| crystal | space group | system | functional | result |
|---|---|---|---|---|
| rhombohedral AgCuF<sub>6</sub> | R-3 | - | r2SCAN and HSE06 | total (electronic + ionic) dielectric constant 8.3 |
| monoclinic HfZrS<sub>6</sub> | Pm | temp. 300 K | r2SCAN+rVV10 | phonon frequency at which cumulative κ<sub>lat</sub> reaches 50% of the total 57 cm⁻¹; phonon frequency at which cumulative κ<sub>lat</sub> reaches 90% of the total 142 cm⁻¹ |
| tetragonal Al<sub>2</sub>SbP | I-42d | - | r2SCAN+rVV10 | rms thermal displacement of Al atoms parallel to c at 298 K 0.094 Å; rms vibrational amplitude of aluminum in a direction perpendicular to c at 298 K 0.094 Å; rms thermal displacement of Sb atoms parallel to c at 298 K 0.091 Å; rms vibrational amplitude of antimony in a direction perpendicular to c at 298 K 0.088 Å; rms thermal displacement of P atoms parallel to c at 298 K 0.085 Å; rms vibrational amplitude of phosphorus in a direction perpendicular to c at 298 K 0.088 Å |
| 2H delafossite AgInO<sub>2</sub> | - | electrons as charge carriers | HSE06 + spin-orbit coupling | S (300 K, doping 1e+18 cm⁻³) -352 μV/K; S (300 K, doping 1e+19 cm⁻³) -167 μV/K; S (300 K, doping 1e+20 cm⁻³) -48 μV/K |